According to r²SCAN, the Ag_Pt defect (site 3 of 3) in Pt3IrSi4 (Pm, #6) (16.7% Ag) has a density of states within about 0.4 eV of the Fermi level of 0.223 states/eV per atom.
According to rev-vdW-DF2, the Hf_Zr defect (13-fold site) in Sn2Zr6O (P4/mnc, #128) (1 in 24) has a density of states within about 0.4 eV of the Fermi level of 0.693 states/eV per atom.
According to rVV10, the N_C defect (site 3 of 6) in Sn3Si5C6Ge2 (R3m, #160) (16.7% N) has a density of states within about 0.4 eV of the Fermi level of 0.210 states/eV per atom.
According to MS0, AgRh3Ba8 (R-3m, #166) has a density of states within about 0.4 eV of the Fermi level of 0.608 states/eV per atom.